Calculated properties

[r2SCAN+rVV10] hydroxylated m-ZrO2(-111) slab with 4.5 bridge-bonded OH per nm² of surface, F atom (bonded to W, and to Zr of the surface; one of 3 alike) of intact adsorbed WF6, at a coverage of 0.75/nm² (remark: a bond of the surface opens): length of the F–W bond = 2.13 Å, F–Zr bond length to the surface = 2.11 Å, perpendicular height above the outermost heavy atom of the adsorbate-free substrate = 0.7 Å
[r2SCAN+rVV10] aminated monoclinic HfO2(001) (bridging NH2: 3.8 nm⁻², bridging OH: 3.8 nm⁻²), F atom (in F5W; bonded to W, and to Hf of the surface) of reacted WF6 (split into F5H2NW (with NH2 from the slab, on Hf and O) and F (on Hf)), at a coverage of 0.95/nm² (remark: the surface is metastable, as it has a lower form; other products may be lower): length of the F–W bond = 2.10 Å, F–Hf bond length to the surface = 2.18 Å, perpendicular height above the outermost heavy atom of the adsorbate-free substrate = 0.9 Å